Computed values

KCaP₃O₉ (space group #188), vacancy-mediated K self-diffusion, ion charge: 1, path: the easiest
functional: HSE06 on a learned potential's paths
migration energy: 0.97 eV